Computed values

Sb(SiMe3)3 adsorbed on hydroxylated α-Al2O3(0001), with 15.3 bridging OH per nm², non-dissociative adsorption, θ = 0.73 nm⁻² by r2SCAN+rVV10 -> min. nonbonded d(Sb···H), Sb in adsorbate, H in surface 2.61 Å, largest Δd(Sb-Si) on adsorption -0.017 Å